Relaxed structures from a DFT study of interstitial H near the interface of orthorhombic HfO2(100) on amorphous SiO2

They can include metastable forms and reference structures, such as a clean host or a free molecule. Learned potentials proposed many of the starting structures, and made any amorphous part.

A periodic cell (HHf100O348Si74, charge +1), relaxed in HSE06:
523
Lattice="11.312 11.2991 0 -11.2096 11.2991 0 0 0 25.829" pbc="T T T"
O -1.605 7.966 0.003
O -0.107 10.237 0.032
O -1.557 19.279 0.024
O 2.877 5.983 0.15
O -4.504 12.392 0.136
O -0.021 21.511 0.067
O 4.934 7.635 0.222
O -6.318 7.677 0.228
O 6.767 12.377 0.152
O 2.933 17.331 0.154
O 0.361 6.776 0.326
O 7.235 8.844 0.265
O -4.016 8.86 0.262
O -8.757 10.965 0.33
O -1.935 13.217 0.298
O 9.333 13.199 0.279
O 0.403 18.072 0.321
O 2.437 10.912 0.376
O -6.321 15.461 0.406
O 4.927 15.455 0.425
Hf 2.452 13.139 0.947
Hf -2.166 4.108 0.958
Hf 1.113 4.997 1.016
Hf -2.126 15.427 0.957
Hf 1.149 16.264 0.959
Hf -7.701 9.292 1.09
Hf 3.539 9.291 1.084
Hf -8.873 13.12 1.063
Hf -0.009 8.588 1.182
Hf 0.042 19.856 1.219
Hf 4.62 5.873 1.302
Hf -4.446 10.699 1.255
Hf 6.797 10.682 1.26
Hf 4.672 17.184 1.282
Hf -3.06 7.378 1.392
Hf -0.783 11.918 1.435
Hf 10.449 11.902 1.438
Hf -5.321 14.113 1.356
Hf 5.933 14.095 1.356
Hf -3.017 18.684 1.405
O 8.753 10.712 1.745
O -6.998 12.912 1.742
O -0.371 3.676 1.846
O -2.505 10.723 1.751
O 4.274 12.906 1.785
O -4.701 6.192 1.869
O 1.849 8.42 1.895
O -0.337 15.013 1.851
O -4.654 17.494 1.883
O 1.917 19.758 1.897
O 0.935 1.085 2.442
O 5.303 10.047 2.396
O -5.945 10.058 2.382
O -3.542 14.632 2.422
O 7.729 14.619 2.42
O 2.066 14.696 2.433
O 2.015 3.36 2.462
O -1.37 7.907 2.547
O 0.996 12.396 2.451
O 3.16 5.548 2.627
O -2.4 5.589 2.569
O -7.107 7.883 2.64
O 4.148 7.86 2.644
O -2.353 16.895 2.576
O 3.265 16.868 2.649
O -1.332 19.204 2.567
O -0.268 10.196 2.666
O -4.759 12.33 2.711
O 6.509 12.309 2.723
O -0.225 21.494 2.684
O 0.706 6.094 2.924
O 0.774 17.447 2.937
O -3.776 8.64 2.976
O 7.475 8.653 2.983
O -8.249 10.714 2.991
O 3.012 10.679 3.013
O -5.93 15.329 3.013
O 5.35 15.299 3.031
O -1.496 1.618 3.11
O -1.441 12.933 3.109
Hf 0.233 2.841 3.639
Hf -4.227 5.096 3.638
Hf 2.416 7.298 3.615
Hf -6.61 11.812 3.598
Hf 4.637 11.808 3.596
Hf 0.316 14.14 3.612
Hf -4.171 16.403 3.647
Hf 2.475 18.594 3.614
Hf -2.02 9.661 3.707
Hf 9.234 9.657 3.723
Hf 3.424 4.062 4.022
Hf -1.007 6.288 4.017
Hf -5.617 8.554 3.956
Hf 5.632 8.558 3.961
Hf -9.997 10.817 3.988
Hf 1.259 10.838 3.976
Hf -3.287 13.111 4.017
Hf 7.961 13.108 4.023
Hf 3.476 15.356 4.009
Hf -0.941 17.578 4.021
O -7.711 13.272 4.45
O -0.964 4.229 4.518
O -5.451 6.502 4.473
O 5.803 6.503 4.479
O 1.245 8.748 4.493
O -3.194 11.061 4.516
O 8.074 11.062 4.532
O 3.541 13.266 4.458
O -0.901 15.528 4.521
O 1.311 20.052 4.505
O 0.516 1.273 5.006
O -1.731 8.078 5.042
O -6.212 10.319 4.997
O 5.048 10.319 5.013
O 0.562 12.586 5.016
O -3.938 14.859 5.046
O 2.744 5.803 5.1
O 7.325 14.861 5.051
O 2.794 17.104 5.104
O -1.677 19.374 5.053
O 1.669 3.533 5.213
O -2.821 5.81 5.195
O -7.328 8.051 5.236
O 3.922 8.053 5.235
O -0.585 10.34 5.242
O 1.727 14.836 5.21
O -2.772 17.107 5.199
O -5.051 12.595 5.3
O 6.214 12.597 5.309
O -0.53 21.632 5.255
O 0.18 6.514 5.707
O -4.337 8.796 5.67
O 6.924 8.794 5.672
O -8.79 11.048 5.702
O 2.459 11.048 5.707
O -2.083 13.324 5.748
O 9.189 13.328 5.744
O -6.552 15.552 5.713
O 4.707 15.551 5.715
O 0.231 17.814 5.72
Hf -2.201 4.074 6.288
Hf 4.554 6.326 6.268
Hf 0.072 8.6 6.254
Hf -4.435 10.854 6.264
Hf 6.822 10.852 6.271
Hf -8.914 13.089 6.265
Hf 2.345 13.092 6.265
Hf -2.141 15.371 6.284
Hf 4.605 17.62 6.266
Hf 0.123 19.894 6.266
Hf -3.181 7.401 6.585
Hf -7.622 9.636 6.603
Hf 3.634 9.642 6.603
Hf -0.889 11.929 6.601
Hf 10.365 11.925 6.605
Hf -3.128 18.699 6.589
Hf 1.354 5.113 6.65
Hf -5.375 14.167 6.652
Hf 5.879 14.168 6.656
Hf 1.409 16.411 6.651
O -4.864 6.207 7.103
O 1.911 8.524 7.123
O -4.813 17.506 7.104
O 1.965 19.828 7.13
O -0.367 3.964 7.158
O -2.622 10.788 7.155
O 8.637 10.789 7.165
O -7.098 13.037 7.174
O 4.161 13.035 7.18
O -0.314 15.26 7.162
O 0.827 1.133 7.569
O -1.399 7.929 7.621
O -5.868 10.204 7.627
O 5.391 10.203 7.636
O 0.881 12.433 7.579
O -1.348 19.229 7.63
O 3.14 5.643 7.67
O -3.602 14.726 7.699
O 7.656 14.725 7.701
O 3.193 16.943 7.674
O -2.52 5.666 7.813
O -6.998 7.944 7.836
O 4.261 7.943 7.832
O -0.266 10.175 7.795
O -2.465 16.964 7.814
O -0.216 21.472 7.803
O 1.982 3.377 7.905
O -4.713 12.455 7.939
O 6.546 12.453 7.946
O 2.033 14.678 7.91
O 0.764 6.241 8.33
O -3.762 8.53 8.318
O 7.499 8.53 8.321
O 0.818 17.54 8.334
O -1.523 1.739 8.41
O -8.192 10.78 8.354
O 3.067 10.777 8.358
O -1.47 13.038 8.409
O -5.972 15.24 8.409
O 5.287 15.24 8.414
Hf 0.182 2.87 8.924
Hf -4.344 5.195 8.893
Hf 2.497 7.399 8.857
Hf -2.07 9.699 8.857
Hf 9.191 9.698 8.864
Hf -6.486 11.936 8.931
Hf 4.772 11.935 8.937
Hf 0.234 14.168 8.927
Hf -4.288 16.493 8.891
Hf 2.55 18.697 8.862
Hf -10.038 10.775 9.134
Hf 1.219 10.781 9.133
Hf -1.093 6.393 9.165
Hf -1.038 17.691 9.169
Hf 3.414 4.016 9.33
Hf -5.581 8.667 9.275
Hf 5.679 8.668 9.276
Hf -3.309 13.212 9.329
Hf 7.949 13.213 9.332
Hf 3.463 15.316 9.337
O 1.208 8.73 9.638
O 1.259 20.026 9.644
O -5.587 6.574 9.671
O 5.677 6.574 9.67
O -0.989 4.327 9.806
O -0.932 15.626 9.812
O -3.022 11.213 9.934
O 8.244 11.215 9.945
O -7.691 13.248 9.966
O 3.567 13.248 9.971
O 0.635 1.216 10.077
O 0.678 12.516 10.088
O 2.722 5.811 10.23
O -1.7 8.135 10.209
O -6.115 10.432 10.22
O 5.14 10.43 10.227
O 2.772 17.11 10.236
O -1.648 19.433 10.214
O -0.596 10.338 10.33
O -0.542 21.637 10.335
O -2.883 5.949 10.371
O -3.935 14.997 10.383
O 7.323 14.998 10.384
O -2.83 17.246 10.371
O -7.391 8.166 10.509
O 3.87 8.164 10.503
O 1.597 3.528 10.59
O -5.05 12.747 10.589
O 6.209 12.746 10.593
O 1.65 14.825 10.602
O -4.288 8.918 10.939
O 6.973 8.919 10.94
O 0.001 6.54 10.992
O -6.575 15.587 11.029
O 4.685 15.589 11.034
O 0.053 17.837 10.999
O -2.155 2.199 11.13
O -9.005 10.81 11.095
O 2.254 10.812 11.094
O -2.101 13.496 11.127
Hf 4.444 6.378 11.413
Hf 0.123 8.631 11.412
Hf 4.492 17.68 11.419
Hf 0.174 19.931 11.418
Hf -2.256 4.258 11.47
Hf -9.045 12.844 11.483
Hf 2.213 12.845 11.491
Hf -2.202 15.555 11.471
Hf -4.553 10.923 11.639
Hf 6.704 10.923 11.643
Hf -1.26 11.706 11.652
Hf 9.991 11.704 11.653
Hf 1.232 5.253 11.825
Hf -3.058 7.533 11.819
Hf 1.28 16.549 11.837
Hf -3.007 18.83 11.818
O -4.902 6.341 12.134
Hf -5.319 14.337 12.079
Hf 5.938 14.336 12.084
O -4.849 17.633 12.134
O 1.816 8.204 12.267
Hf -7.926 9.468 12.291
Hf 3.337 9.465 12.28
O 1.865 19.508 12.279
O -0.445 3.979 12.479
O -0.396 15.274 12.495
O 0.282 1.476 12.578
O -2.824 11.044 12.556
O 8.431 11.044 12.564
O 0.335 12.775 12.59
O 3.009 5.785 12.801
O 3.057 17.09 12.808
O -1.393 8.157 12.857
O -0.298 10.283 12.901
O -7.745 12.293 12.925
O 3.512 12.296 12.931
O -1.343 19.454 12.86
O -0.254 21.584 12.905
O -2.504 5.784 12.956
O -6.095 10.353 13.044
O 5.163 10.352 13.045
O -2.45 17.083 12.953
O -6.659 7.718 13.138
O 4.604 7.713 13.132
O -5.13 12.557 13.092
O 6.126 12.556 13.095
O 1.896 3.268 13.221
O 1.943 14.568 13.245
O -3.753 15.086 13.19
O 7.502 15.088 13.191
Si 0.284 2.866 13.377
Si 0.331 14.162 13.397
Si -5.178 7.205 13.546
Si 6.083 7.198 13.545
O -3.988 8.243 13.521
O 7.271 8.238 13.52
O -6.675 14.701 13.554
O 4.583 14.705 13.558
O 0.805 5.828 13.744
Si -6.429 11.807 13.744
Si 4.828 11.805 13.748
O 0.854 17.128 13.756
Si -0.944 9.253 13.99
Si -0.9 20.554 13.993
Si -3.467 5.136 14.114
O 2.721 9.836 14.149
Si -3.41 16.434 14.112
O -8.542 9.841 14.162
Si 3.159 3.492 14.347
Si 2.281 6.101 14.29
Si 2.331 17.405 14.299
Si 3.212 14.796 14.362
O -4.802 5.985 14.587
O -4.746 17.279 14.588
O -0.258 2.682 14.835
O 0.325 8.696 14.802
O 0.368 20.006 14.811
O -0.222 13.966 14.85
O 2.886 4.863 15.143
O -2.068 9.596 15.101
O 9.178 9.59 15.098
O 2.552 7.413 15.162
Si 1.896 8.898 15.151
O 2.944 16.171 15.152
O 2.594 18.719 15.173
Si 1.94 20.205 15.162
O -6.458 11.969 15.371
O 4.803 11.964 15.374
O -8.374 13.626 15.429
O -2.522 16.274 15.447
O -2.589 4.972 15.454
O 2.902 13.637 15.453
O -10.825 11.596 15.946
O 0.423 11.588 15.967
Si -0.222 1.769 16.163
Si -0.199 13.052 16.18
Si -7.137 13.115 16.327
Si 4.144 13.115 16.339
O -1.78 7.343 16.41
O -1.722 18.645 16.42
O -6.207 14.448 16.502
O 5.095 14.436 16.505
Si -2.062 8.933 16.593
O -1.752 12.852 16.58
O 9.541 12.873 16.568
Si -2.025 20.233 16.593
Si -1.88 5.761 16.688
O 1.821 9.506 16.669
Si -1.829 17.062 16.691
O 1.856 20.815 16.683
O -0.481 5.013 17.013
O -0.439 16.309 17.043
Si 0.588 10.444 17.126
Si 0.618 21.759 17.116
O 0.567 2.637 17.273
O 0.579 13.917 17.299
O -3.769 14.376 17.262
O 7.527 14.36 17.294
O -3.486 9.147 17.392
O 7.763 9.139 17.396
O -0.819 9.643 17.373
O -0.79 20.966 17.367
Si -5.223 14.884 17.705
Si 6.069 14.871 17.717
O -7.566 12.683 17.838
O 3.722 12.684 17.849
Si -2.578 13.467 17.817
Si 8.733 13.462 17.828
Si -0.204 3.813 18.075
O -2.651 5.561 18.078
Si -0.186 15.097 18.101
O 6.125 16.445 18.116
O -5.166 16.453 18.119
O -2.63 16.861 18.062
O -10.391 11.305 18.471
O 0.933 11.26 18.484
O -1.545 3.094 18.667
O 8.135 12.231 18.666
O -3.232 12.266 18.661
O -1.547 14.392 18.665
Si -4.197 8.902 18.854
Si 7.065 8.904 18.867
Si -3.948 5.798 18.97
O 5.595 14.046 19.02
O -5.699 14.053 19.008
Si -3.916 17.1 18.963
O -5.81 9.06 19.15
O 5.456 9.07 19.168
O 0.681 4.332 19.294
O -3.979 7.369 19.252
O 7.274 7.367 19.263
Si 4.291 13.146 19.313
Si -7.008 13.163 19.297
O 0.688 15.59 19.338
O 1.227 6.922 19.654
O 1.309 18.159 19.657
O -3.477 9.927 19.877
O 7.815 9.913 19.884
Si 0.327 10.948 19.946
Si -2.799 11.384 19.935
Si 0.393 22.21 19.94
O -1.221 11.284 19.979
Si 8.492 11.369 19.974
O 0.603 20.632 20.014
O 0.52 9.376 20.129
O 10.069 11.252 20.141
O 4.75 11.843 20.121
O -6.571 11.864 20.132
Si 1.155 5.452 20.319
O -7.964 13.985 20.34
O -3.81 5.066 20.396
O -8.188 8.687 20.372
O 3.069 8.714 20.376
O 3.338 13.961 20.358
O -3.77 16.351 20.381
Si 1.192 16.703 20.356
Si 1.588 19.494 20.527
Si 1.534 8.232 20.561
Si -6.585 8.77 20.564
Si 4.674 8.788 20.581
O 2.647 5.15 20.837
O 2.661 16.381 20.907
O -10.122 11.702 21.097
O 1.009 11.8 21.117
O 7.99 12.182 21.248
O -6.14 15.633 21.198
O 5.117 15.669 21.184
O -6.066 7.438 21.322
O 5.178 7.437 21.325
O -3.242 12.168 21.253
Si 3.542 3.939 21.353
Si 3.611 15.198 21.402
O 0.207 5.49 21.636
O -6.233 9.914 21.666
O 5.037 9.915 21.69
Si -6.527 11.481 21.695
Si 4.716 11.485 21.701
Si -4.635 15.916 21.665
Si 6.619 15.922 21.668
O 0.222 16.808 21.653
O 1.095 7.902 22.088
O 1.102 19.231 22.053
O -3.995 14.557 22.235
O 7.255 14.564 22.24
O 3.287 11.747 22.341
Si -3.965 12.967 22.408
Si 7.261 12.971 22.41
O -7.908 11.765 22.47
Si -9.511 11.926 22.546
Si 1.72 11.987 22.537
O -5.464 12.358 22.543
O 5.77 12.374 22.541
O -4.771 5.773 22.812
Si 0.468 6.586 22.808
O -4.72 17.068 22.8
Si 0.496 17.918 22.805
Si -5.796 7.027 22.866
Si 5.458 7.021 22.864
O 3.292 3.713 22.955
O 3.424 14.964 23.001
O 1.431 13.456 23.149
O 1.385 2.093 23.173
O 4.086 6.678 23.629
O 1.216 10.902 23.642
O 4.139 18.012 23.633
O -0.889 6.729 23.664
O -5.084 8.226 23.72
O 6.165 8.212 23.728
O -10.025 10.86 23.656
O -0.856 18.067 23.669
O 1.624 6.17 23.841
O -3.12 12.716 23.767
O 8.124 12.712 23.761
O 1.667 17.534 23.833
Si 2.47 2.909 24.072
Si 2.565 14.154 24.114
H -7.311 12.392 24.423
Si 2.824 6.935 24.64
Si 2.872 18.271 24.638
O 3.358 13.04 24.948
O -7.759 13.116 24.873
O 2.649 8.456 25.149
O 2.709 19.797 25.146
Si -5.385 8.695 25.216
Si 5.862 8.67 25.228
Si -10.111 11.047 25.245
Si 1.137 11.078 25.227
Si -1.089 6.42 25.257
Si -3.298 13.234 25.259
Si 7.954 13.221 25.255
Si -1.058 17.737 25.256
O 1.947 3.493 25.514
O -0.579 4.782 25.535
O 1.936 14.883 25.482
O -0.567 16.093 25.514
O -6.053 10.128 25.584
O 5.192 10.092 25.619
O -3.79 14.728 25.62
O 7.477 14.718 25.626
O 0.611 1.224 25.749
O -2.63 5.872 25.804
O 0.637 12.541 25.761
O -2.603 17.193 25.806
